Computed values

the gas-phase dissociative electron attachment e⁻ + TeMeCl → TeCl⁻ + CH3
functional: CCSD(T)//ωB97X-D3(BJ)
remark: not checked against measurements
0 K thermochemical threshold energy: -0.11 eV

the gas-phase reaction TaCl5 + SiH4 → TaHCl4 + SiH3Cl
functional: CCSD(T)//PBE0-D3(BJ)
remark: not checked against measurements
H_TS − ΣH(separated reactants) at 298 K, one step: 76.4 kJ mol⁻¹

N(CH3)3_ads on molybdenum (110)
functional: optB88-vdW//rev-vdW-DF2
remark: the same calculation in rev-vdW-DF2 missed its lab check
adsorption energy E_ads (negative = bound): -1.24 eV
formation energy (gas-phase references: CH4, NH3, H2): 1.37 eV

bare TiN(100) surface, C atom (bonded to 3 H and C; one of 3 alike) of intact adsorbed NEt3, adsorbate coverage of 0.86 per nm²
functional: RPBE ΔSCF on r2SCAN+rVV10 geometries
remark: its lab check passed, but had no case like this; the hole is probably overscreened in this small cell
C 1s XPS peak position on a Fermi-referenced binding-energy scale calibrated with one measured line: 286.22 eV

the gas-phase dissociative electron attachment e⁻ + Zr(OMe)4(OH2) → Zr(OMe)4⁻ + H2O
functional: PBE0-D3(BJ)//ωB97X-D3(BJ)
remark: not checked against measurements
0 K thermochemical threshold energy: 0.84 eV

CH3 adsorbed on Hf/N-terminated HfN(100)
functional: RPBE//rev-vdW-DF2
remark: the same calculation in rev-vdW-DF2 missed its lab check on binding energies; the program warned about an electronic state
harmonic free energy of adsorption at 10 Pa and 200 °C: -1.05 eV
harmonic free energy of adsorption at 10 Pa and 300 °C: -0.84 eV
harmonic free energy of adsorption at 10 Pa and 400 °C: -0.62 eV

In-Ga-Zn oxide (amorphous, 5:1:6 metal atomic ratio), O atom (neighbours In at 2.09 Å (which has 4 O), In at 2.31 Å (4 O), In at 2.31 Å (6 O), In at 2.43 Å (6 O); 2.53 Å from the defect) at an O vacancy holding one H (charge +1; as H on metal; the missing O was bonded to 2 In and 2 Zn; nearest metals Zn at 1.9 Å, In at 2.0 Å, In at 2.2 Å, Zn at 2.4 Å and Zn at 3.0 Å)
functional: HSE06 ΔSCF on r2SCAN geometries
remark: not checked against measurements; a learned potential made the glass; without the cell's charged background, about 0.2 eV higher per unit of positive charge
O 1s binding energy relative to the average for oxygen in the defect-free film: 0.17 eV

polar Pca2₁ phase of ZrO2 with 6.25 cat.% Gd and compensating vacancies on 1.56% of O sites, (111) thin film, in-plane biaxial strain -1%, one Zr30Gd2O63 quasirandom supercell, homogeneous ferroelectric switching along the Pbcm path in which O²⁻ penetrates the cation planes
functional: DFT-LDA
remark: not checked against measurements
ΔE_sw (switching barrier): 141.6 meV per formula unit
E_reversed − E_initial (dopants fixed in place): 23.1 meV per formula unit
spontaneous polarisation along c, taken as half the switched charge: 72.3 μC cm⁻²

w-aluminium nitride, Zr substituting for Al, net magnetization 0 μB (q = +1), 1 μB (q = 0)
functional: DD-r2SCAN + one-dimensional multiphonon theory with HSE06 coupling
remark: the carrier changes its orbital on the way; from an extrapolated curve; other routes probably dominate; such values missed their lab check badly, and real capture can be far faster
electron capture cross section by direct multiphonon emission at 300 K for the defect in charge state +1: 2.7e-17 cm²

gaseous Pt(CH3)2(CO)2, 10 Pa in 100 Pa of N2
functional: unimolecular rate theory on PBE0-D3(BJ)
remark: the same calculation in ωB97M-V missed its lab check on main-group rates
log10(k_max / s⁻¹) for total one-step unimolecular decomposition at 100 °C, with k_max an upper bound: -3.3
log10(k_max / s⁻¹) for total one-step unimolecular decomposition at 200 °C, with k_max an upper bound: 1.0
log10(k_max / s⁻¹) for total one-step unimolecular decomposition at 300 °C, with k_max an upper bound: 3.3
log10(k_max / s⁻¹) for total one-step unimolecular decomposition at 400 °C, with k_max an upper bound: 4.6
temperature for an upper-limit total one-step unimolecular decomposition rate of 0.01 s⁻¹: 125 °C

BCl3 adsorbed on the hydroxylated bixbyite Y2O3 (111) surface (3.1 bridging OH nm⁻²), undissociated, 0.52 molecules/nm²
functional: HSE06-D3//r2SCAN+rVV10
remark: not checked against measurements
adsorption energy (negative if bound): -3.73 eV

bare W(110), C atom (bonded to H, O and 2 C) of intact adsorbed iPrOH, coverage 0.88 per nm²
functional: PBEsol ΔSCF on r2SCAN+rVV10 geometries
remark: its lab check passed, but had no case like this
C 1s XPS peak position on a Fermi-referenced binding-energy scale calibrated with one measured line: 286.78 eV

Si28B6P4O75 glass (a borophosphosilicate with Si, B and P in the atomic proportions 14:3:2), reaction Si-O + NH3 → Si-NH2 + H-O of one molecule with one Si-O bond, attack at Si in 4-fold O coordination, leaving O attached to 1 P and 1 Si with a bond angle of 151°, at one 1.63 Å bond selected for a low-energy TS
functional: transition-state theory on r2SCAN+rVV10
remark: not checked against measurements; the glass is a bond-switching model; may be several orders of magnitude too high; rough, as the saddle's unstable mode wasn't resolved; no tunnelling or back reaction
common logarithm of the rate constant in s⁻¹ at T = 25 °C, given a molecule neighboring the bond: 2.4
log10 of the number of reactions per bond per second at 25 °C when equilibrated with the gas at 1 bar: 1.4

alpha-aluminum(III) oxide (space group No. 167), P substituting for Al, charge -3, spin 1/2, about C1 symmetry, nucleus: O with 4 Al at 1.83 to 2.00 Å, 2.82 Å from the atom with the most spin
functional: r2SCAN on HSE06 geometries
remark: this charge is never the stable one; in a test radical the isotropic part was over 25% off the all-electron value
isotropic hyperfine parameter a for ¹⁷O: -59.8 MHz
oxygen-17 anisotropic hyperfine constant b, defined by A∥ = a + 2b: -6.59 MHz

monoclinic hafnium(IV) oxide, Mo interstitial, net magnetization 0 μB (q = +6), 1 μB (q = +5)
functional: r2SCAN meta-GGA
remark: an unsure charge correction; one charge would lose its carrier to a band; the host itself traps this carrier about as well; this method missed its lab check
(+6/+5) thermodynamic transition level above the valence band edge: -0.19 eV
(+6/+5) thermodynamic transition level below the conduction band edge: 4.77 eV

In-Ga-Zn oxide (amorphous, 1:3:6 metal atomic ratio), Zn atom (neighbours O at 1.91, 1.93, 1.94 and 2.03 Å; H at 1.76 Å; nearest metal Zn at 2.98 Å; 1.76 Å from the defect) at interstitial H (charge 0; as H on metal; nearest metals Zn at 1.8 Å, Zn at 1.8 Å, Zn at 2.1 Å, Zn at 2.4 Å and Ga at 3.0 Å)
functional: HSE06 on r2SCAN geometries
remark: a learned potential made the glass; the structure isn't a minimum in HSE06; this form is never the stable one in HSE06
s-like net spin within the atom's PAW radius: -0.011 electrons
p-orbital spin population in the atom's PAW sphere: -0.011 electrons
local d spin magnetization in the PAW sphere: 0.087 electrons

In-Ga-Zn oxide (amorphous, 2:1:2 metal atomic ratio), Ga atom (with a share of the trapped electrons; neighbours O at 1.86, 1.93 and 1.96 Å; nearest metal In at 2.70 Å; 1.8 Å from the defect) at an O vacancy (charge 0; the missing O was bonded to 3 In and 1 Ga; nearest metals Ga at 1.8 Å, In at 2.0 Å, In at 2.4 Å, In at 2.5 Å and Ga at 3.5 Å)
functional: LAK ΔSCF on r2SCAN geometries
remark: not checked against measurements; a learned potential made the glass
Ga 2p binding energy relative to the average for gallium in the defect-free film: -0.25 eV

InGaZnO4 in a low-density amorphous state at 5.24 g/cm³, O atom (bonded to 2 In and 1 Ga; to 2 In, 1 Ga and 1 Zn without the defect; 3.08 Å from the defect) at interstitial H (charge +1; as a hydroxyl; nearest metals In at 2.4 Å, In at 2.6 Å, Ga at 2.9 Å, Ga at 3.0 Å and Zn at 3.2 Å)
functional: r2SCAN meta-GGA
remark: such values missed their lab check; a learned potential made the glass
nuclear quadrupole coupling constant C_Q of ¹⁷O: 2.58 MHz
asymmetry parameter η of the electric field gradient tensor: 0.37

BH3_ads on rhodium (111)
functional: rev-vdW-DF2
change in zero-point energy upon adsorption: 0.01 eV
net Bader charge of the adsorbate: -0.06 e
change in work function due to adsorption of one adsorbate per 1.01 nm²: -0.18 eV
ω_max of the adsorbate (harmonic): 1828 1/cm

amorphous InZnO_x (In/Zn = 1/3), O atom (bonded to 1 In and 3 Zn; 2.98 Å from the defect) at interstitial H (charge -1; as a hydroxyl; nearest metals In at 2.4 Å, Zn at 2.5 Å, Zn at 2.6 Å, Zn at 2.8 Å and Zn at 2.9 Å)
functional: r2SCAN meta-GGA
remark: not checked against measurements; a learned potential made the glass; it may ionize in a larger cell; metals trap two of the electrons, and in HSE06 such forms are almost never as stable as charge +1; includes a lasting rearrangement of the glass; without the cell's charged background, about 0.2 eV higher per unit of positive charge; with the core hole its sign may differ
initial-state chemical shift of the O 1s binding energy from its mean in the defect-free film: -0.02 eV
O 1s binding energy shift without final-state effects, relative to the same atom in the absence of the defect: -0.13 eV

(10-10) face of wurtzite-phase ZnO, initially adsorbate-free, following hydrogen uptake of 17.9 atoms/nm², 1.34 nm² slab cell
functional: r2SCAN+rVV10
remark: a rebuilt layer, which a real surface needn't reach
mean Bader charge before the modification, lifted surface Zn bonded to 2 H of the added atoms: 1.24 e
mean q_Bader(Zn) after modification, lifted surface Zn bonded to 2 added H atoms: 1.07 e
initial mean length of the Zn–O back bonds that survive modification, for surface Zn that ends up lifted and bonded to 2 added H: 1.912 Å
d_avg of uncleaved zinc–oxygen back bonds once the surface is modified (lifted surface Zn carrying 2 added H): 1.953 Å

gaseous CoF(CO), name: carbonylfluorocobalt
functional: PBE0-D3(BJ)//ωB97X-D3(BJ)
remark: not checked against measurements; the double hybrid and the other functionals disagree
EA_v: 1.21 eV
vertical detachment energy (VDE) of the anion: 1.65 eV

amorphous In-Ga-Zn oxide (In:Ga:Zn = 4:2:3), O atom (bonded to 2 In, 1 Ga and 1 Zn; 3.15 Å from the defect) at interstitial H (charge -1; as a hydroxyl; nearest metals In at 2.6 Å, In at 2.7 Å, In at 3.0 Å, Zn at 3.0 Å and In at 3.2 Å)
functional: HSE06 on r2SCAN geometries
remark: such values missed their lab check; a learned potential made the glass; metals trap two of the electrons, and in HSE06 such forms are almost never as stable as charge +1
nuclear quadrupole coupling constant C_Q of ¹⁷O: -2.61 MHz

a shorted capacitor of wurtzite GaN (0001) between O-ended RuO2(101) electrodes, 8 cation planes thick, rutile RuO2 strained to fit the film, single domain
functional: r2SCAN+rVV10
remark: this method missed its lab check; the electrode is strained by up to 5.2%; an electrode reconstructed; an interface reacted; includes any change in the interface's bonding
change in electron Schottky barrier height on polarization reversal (P away from minus toward the electrode): 0.80 eV
switching-induced shift of the electron injection barrier, extrapolated to a thick film (P away from minus toward the electrode): 0.83 eV
λ_eff of the electrode/film interface: 0.027 Å

amorphous InZnO_x (In/Zn = 2/1), Zn atom (bonded to 4 O; 3.59 Å from the defect) at an O vacancy (charge +2; the missing O was bonded to 1 In and 3 Zn; nearest metals Zn at 2.0 Å, Zn at 2.0 Å, Zn at 2.3 Å, In at 2.7 Å and In at 3.3 Å)
functional: HSE06 on r2SCAN geometries
remark: such values missed their lab check; a learned potential made the glass
⁶⁷Zn NMR quadrupolar coupling parameter C_Q: 19.0 MHz

amorphous InZnO_x (In/Zn = 1/1), O atom (bonded to 3 In; 3.80 Å from the defect) at an O vacancy holding one H (charge -1; as H on metal; the missing O was bonded to 2 In and 1 Zn; nearest metals In at 1.6 Å, In at 1.8 Å, Zn at 2.3 Å, In at 3.2 Å and In at 3.3 Å)
functional: HSE06 on r2SCAN geometries
remark: such values missed their lab check; a learned potential made the glass; the structure isn't a minimum in HSE06; it may ionize in a larger cell; metals trap two of the electrons, and in HSE06 such forms are almost never as stable as charge +1
nuclear quadrupole coupling constant C_Q of ¹⁷O: 5.77 MHz

NH adsorbed on Si-terminated IrSi(011) (axes b < a < c)
functional: r2SCAN+rVV10//rev-vdW-DF2
remark: the same calculation in rev-vdW-DF2 missed its lab check
formation energy with NH3(g) and H2(g) as reference states: 0.42 eV

CH2CCC_ads on ruthenium (0001)
functional: rev-vdW-DF2
net Bader charge of the adsorbate: -0.91 e
change in work function due to adsorption of one adsorbate per 1.02 nm²: -0.24 eV
ω_max of the adsorbate (harmonic): 3055 1/cm

4H-SiC(000-1) with bilayer steps and an adsorbed H layer, reaction NH3(g) + H* → NH2* + H2(g) (exchange with a surface group; the two bonds swap partners) at a surface Si atom at a step's edge, in-plane supercell area 2.62 nm²
functional: r2SCAN+rVV10
zero-point energy correction to the activation energy from the adsorbed state: -0.13 eV
ZPE correction to the apparent activation barrier, measured from the separated reactants: -0.09 eV
zero-point correction to E_ads before reaction: 0.04 eV
ΔE_ZPE of the overall reaction, from separated reactants to separated products: -0.17 eV

CH3CH2NHCH3_ads on iridium (111)
functional: detailed balance with unit sticking on rev-vdW-DF2
remark: this method missed its lab check on binding energies
log10 of the desorption rate constant in s⁻¹ at 200 °C: 1.9
log10 of the desorption rate constant in s⁻¹ at 300 °C: 4.6
log10 of the desorption rate constant in s⁻¹ at 400 °C: 6.5

gaseous MoOCl2(OMe2), name: dichloro(dimethyl ether)oxomolybdenum
functional: ωB97M-V//ωB97X-D3(BJ)
remark: not checked against measurements
adiabatic ionisation energy: 7.55 eV

gas-phase reaction BH2I → BI + H2
functional: r2SCAN-D4//PBE0-D3(BJ)
remark: not checked against measurements
enthalpy of reaction at 298 K: 297.1 kJ mol⁻¹